Simulation summary

r2SCAN gives a dilute Os solute in Sc3Hf5N8 (space group R-3m) a solution energy of Os of 3.31 eV, a solution energy of Os referenced to its chemical potential at saturation of 3.31 eV and a ΔV per Os atom of -3.9 Å^3. r2SCAN predicts that dilute-limit Os incorporation in hexagonal tantalum nitride (Ta₅N₆) (space group P6₃/mcm) has a solution energy of Os of 1.82 eV, a solution energy of Os referenced to its chemical potential at saturation of 1.82 eV and a ΔV per Os atom of -0.4 Å^3. r2SCAN gives a dilute Os solute in V6Fe7 (space group R-3m) a solution energy of Os of -0.50 eV, a solution energy of Os referenced to its chemical potential at saturation of 1.07 eV and a ΔV per Os atom of 2.0 Å^3. r2SCAN gives dilute-limit Os incorporation in orthorhombic yttrium zirconium nitride (YZr₄N₆) (space group Cmcm) a solution energy of Os of 2.22 eV, a solution energy of Os referenced to its chemical potential at saturation of 2.22 eV and a ΔV per Os atom of -6.7 Å^3. r2SCAN predicts that dilute-limit Os incorporation in orthorhombic tantalum aluminum carbide (Ta₃AlC) (space group Cmcm) has a solution energy of Os of 0.18 eV, a solution energy of Os referenced to its chemical potential at saturation of 1.82 eV and a ΔV per Os atom of 1.0 Å^3.